Simulation summary

Compound; Symmetry; Case; Method; Remark; Largest displacement magnitude among host-lattice atoms [Å]
tetragonal molybdenum diarsenide (MoAs2); I4/mmm, tetragonal; neutral B_i, 27-atom supercell; PBE+D3(BJ); -; 0.225
GeSi7; Pm; neutral H interstitial, 32-atom cell; DFT-PBEsol; -; 0.486
orthorhombic Ge2N2O; Cmc21, orthorhombic; neutral O_i, 30-atom supercell; DFT-PBE; -; 0.543
MoN; P31c; neutral O interstitial, 48-atom cell; DFT (LDA); -; 0.350
monoclinic ZrHf2S4Se2; C2/m, monoclinic; neutral Hf_i, 27-atom supercell; r2SCAN+D3(BJ); -; 0.125
orthorhombic V3NbO8; Cmmm, orthorhombic; neutral O_i, 24-atom supercell; DFT-r2SCAN; -; 0.453
rhombohedral BST50 (BaSrTi2O6); R3m, rhombohedral; neutral Sr_i, 30-atom supercell; DFT-PBE; -; 1.113
hexagonal TaMoS4; P-6m2, hexagonal; neutral H_i, 24-atom supercell; rev-vdW-DF2; -; 0.039
trigonal ordered WSe1.25Te0.75; P3m1, trigonal; neutral Te_i, 36-atom supercell; PBE+D3(BJ); doubtful: the cells may differ in a second way, such as a distortion that only some of them made, so their differences needn't come from the stated change; 1.864
tetragonal ordered W0.25Mo0.75; P4/mmm, tetragonal; neutral H_i, 32-atom supercell; DFT-PBEsol; -; 0.087
monoclinic AlInPAs; Pm, monoclinic; neutral Al_i, 24-atom supercell; DFT-r2SCAN; -; 0.144
Cu3Au-type PtCu3; -; neutral O_i, 32-atom supercell; DFT-PBEsol; -; 0.175
cubic Al2Pd; Fm-3m, cubic; neutral N_i, 48-atom supercell; DFT-r2SCAN; -; 0.512
tungsten (W); -; neutral W_i, 32-atom supercell; DFT-PBEsol; -; 0.542
triclinic Al2Ga3BAsSb5; P1, triclinic; neutral B_i, 24-atom supercell; DFT (LDA); -; 0.709
orthorhombic zirconium dioxide (ZrO2); Pca21, orthorhombic; neutral H_i, 24-atom supercell; DFT-PBEsol; -; 0.142